DFT results

crystal	space group	case	functional	volume [Å³/atom]
NaSrBiF6	P3	-	r2SCAN meta-GGA	13.7
Li2MgBr4	I-42m	-	r2SCAN+rVV10	27.5
Na4CrO2F3	C2/m	-	r2SCAN+rVV10	11.1
MgBr2	Ibam	no spin	r2SCAN+rVV10	31.7
Cs4RbI5	I4/m	-	r2SCAN meta-GGA	57.4
RbNbMo2Te3	P2_1/m	-	r2SCAN meta-GGA	29.5
Ti3TaP4	P3m1	-	r2SCAN meta-GGA	15.6
MnTiBr4	P-3m1	-	r2SCAN+rVV10	26.2